Simulation summary

tetragonal Cs2MgI2Cl2 (#139), -2.25% uniaxial strain along [100] by r²SCAN+D3(BJ)-ATM => computed band gap 4.09 eV
cubic perovskite strontium metasilicate, +1.5% uniaxial strain along [110] by vdW-DF-cx => computed band gap 2.83 eV
monoclinic ordered TaSi0.5Ge1.5 (#8) by HSE06 => computed band gap 0.00 eV [experiment: TaSi0.5Ge1.5 (alloy): band gap 0 eV (metallic, no gap)]
tetragonal ScGaAlN3 (#107), at 16 GPa by PBEsol => computed band gap 0.60 eV
orthorhombic FrCs3Br4Cl4 (#38) by B3PW91 => computed band gap 3.77 eV
rhombohedral ordered PbZnS1.5Se0.5 (#160) by HSE06 => computed band gap 1.31 eV
monoclinic lead niobate (PbNb2O6) (#12), -1.5% biaxial strain in the (001) plane by ωB97X => computed band gap 8.76 eV
cubic CaZn2La (#225) by HISS => computed band gap 0.00 eV
tetragonal RhIn2 (#140) by HSE03 => computed band gap 0.00 eV
ZnCdTe2 (Pmc21) by HSE06 => computed band gap 1.82 eV
tetragonal FeRuPt2 (#123) by HSE06 => computed band gap 0.00 eV
tetragonal plumbic oxide (PbO2) (#136), on the lattice of SnO2 by HSE06 => computed band gap 1.27 eV [experiment: unstrained PbO2 (β, P42/mnm): optical gap 1.7 eV]
AlTaO4 (I41md) by SCAN0 => computed band gap 5.33 eV
orthorhombic Cd3S2Se (#71), at 1 GPa by LDA => computed band gap 0.00 eV
SnGeO4 (I-4m2), at 10 GPa by HSE06 => computed band gap 3.66 eV
rhombohedral AlBAs2 (#160), at 20 GPa by HSE06 => computed band gap 0.49 eV
orthorhombic Hf2RuTiO8 (#65), on the lattice of Hf2ZrTiO8 by HSE06 => computed band gap 1.92 eV
MgCN2 (R-3m), +0.75% shear strain between [11-20] and [1-100] by HSE06 => computed band gap 5.14 eV
hexagonal Lu2CN2O2 (#194) by revTPSS => computed band gap 3.99 eV
tetragonal ordered Mg0.2Zn0.8Se (#119) by HSE06 => computed band gap 2.60 eV
monoclinic Ti3GeO8 (#12) by DD-r²SCANH => computed band gap 3.27 eV
tetragonal Sc4Au6LiCu (#107) by HSEsol => computed band gap 0.00 eV
MgMnSe2 (Cm) by DD-r²SCANH (remark: not the ground state) => computed band gap 2.90 eV
tetragonal Sc2TaTi3Fe6 (#107) by r²SCAN+rVV10 => computed band gap 0.00 eV
Se2S (C2) by HSE06+D3 => computed band gap 2.49 eV
monoclinic BaHfAs2O8 (#12), at 4 GPa by HSEsol => computed band gap 5.98 eV
rhombohedral ordered K2Se0.5Te0.5 (#166), on the lattice of Rb4SeTe by r2SCAN => computed band gap 2.13 eV
gallium mononitride (GaN), -1% biaxial strain in the (10-10) plane by GLLB-SC => computed band gap 3.26 eV [experiment: unstrained GaN (P63mc): band gap 3.3 eV (298 K)]
zinc-blende ZnS (F-43m), +4.5% shear strain between [110] and [001] by HSE06 => computed band gap 3.15 eV [experiment: unstrained ZnS (β, F-43m): band gap 3.54 eV (300 K)]
rhombohedral CsAg2RhF6 (#148) by optB88-vdW => computed band gap 1.63 eV
Ba4PoTe3 (Pm-3m), +0.8% biaxial strain in the (001) plane by PBEsol => computed band gap 1.42 eV
trigonal ordered HfSeTe0.25S0.75 (#156) by evGW0@PBEsol => computed band gap 1.11 eV